When YInAl2N4 (I-4) is calculated with TPSS (remark: doubtful: it includes the strain energy of another functional's geometry), the ΔEf is -1.02 eV/atom. We ran LAK on NbMoSSe3 (P3m1) (remark: doubtful: it includes the strain energy of another functional's geometry) and found that its ΔEf is -0.79 eV/atom. We ran DFT-r2SCAN on ZnMg₃N (Pm3̄m, #221) and found that its ΔEf is -0.38 eV/atom. When NbHf₃C₂N₂ (P4mm, #99) is calculated with SCAN, the ΔEf is -1.38 eV/atom. We ran r²SCAN+D3(BJ) on NbTaBi₂O₈ (C2, #5) and found that its ΔEf is -2.36 eV/atom. We ran DFT-PBEsol on Ga4P3As (P3m1) and found that its ΔEf is -0.37 eV/atom. When Ni₂LaAs₂ (P3̄m1, #164) is calculated with PET-OMat-S (machine-learned potential), the ΔEf is -0.72 eV/atom. When Al₂IrY (Cmcm, #63) is calculated with DFT (LDA), the ΔEf is -0.87 eV/atom. When Ga3AlAs2Sb2 (R3m) is calculated with r²SCAN+SOC, the ΔEf is -0.32 eV/atom. We ran rVV10 on Ge₃S₂Se₂Te₂ (P3m1, #156) and found that its ΔEf is -0.09 eV/atom. We ran PET-OMat-S (machine-learned potential) on WSiGe (P3₂12, #153) and found that its ΔEf is -0.01 eV/atom. We ran DFT-PBEsol on Ga₄PAs₂Sb (I4̄, #82) and found that its ΔEf is -0.26 eV/atom. We ran r²SCAN+SOC on InPdNb₃Hf (P1, #1) (remark: doubtful: it includes the strain energy of another functional's geometry) and found that its ΔEf is -0.22 eV/atom. We ran DFT-r2SCAN on Sc₂Y₂CSb₂ (I4/mmm, #139) and found that its ΔEf is -1.13 eV/atom. When Ag₂AuNi (R3m, #160) is calculated with DFT-r2SCAN, the ΔEf is 0.14 eV/atom. We ran PET-OMAD-S (machine-learned potential) on BeCaBaN₂ (Cmcm, #63) and found that its ΔEf is -0.82 eV/atom. When Cu₄W (I4/mmm, #139) is calculated with SG4, the ΔEf is 0.15 eV/atom. When VAlO₄ (P2/c, #13) is calculated with MS0, the ΔEf is -2.78 eV/atom. When RbK2AgO2 (I4/mmm) is calculated with PBEsol+D3 (remark: doubtful: it includes the strain energy of another functional's geometry), the ΔEf is -1.05 eV/atom. We ran DFT-PBEsol on Ga₂InSc₃N₆ (P3m1, #156) and found that its ΔEf is -1.02 eV/atom. When vacancy-ordered double perovskite Cs₂TeI₆ is calculated with DFT-r2SCAN, the ΔEf is -1.11 eV/atom. We ran WC on Pd2InGa (P4/mmm) and found that its ΔEf is -0.57 eV/atom. We ran MACE-MPA-0 (machine-learned potential) on InPt₃Sb (P6̄m2, #187) and found that its ΔEf is -0.32 eV/atom. We ran DFT-PBEsol on Ru₄WSc₃ (P4/mmm, #123) and found that its ΔEf is -0.41 eV/atom. We ran DFT-r2SCAN on Ga₅InAs₅Sb (P3m1, #156) and found that its ΔEf is -0.36 eV/atom. When In6BiSbTe4 (C2/m) is calculated with DFT-r2SCAN, the ΔEf is -0.28 eV/atom. We ran AM05 on Tl₄SbBi₃ (P4̄3m, #215) and found that its ΔEf is 0.19 eV/atom. When AuLaS₂ (Pnnm, #58) is calculated with DFT-HSE06, the ΔEf is -1.55 eV/atom. We ran DFT-HSE06 on Al₂CuCo (Fm3̄m, #225) and found that its ΔEf is -0.23 eV/atom. When V₂WTa₂C₅ (P3m1, #156) is calculated with DFT-PBEsol, the ΔEf is -0.18 eV/atom. We ran vdW-DF on SnZn₂O₄ (I4̄2m, #121) and found that its ΔEf is -1.58 eV/atom. We ran SevenNet-0 (machine-learned potential) on Ca₂SiF₈ (C2/m, #12) and found that its ΔEf is -3.55 eV/atom.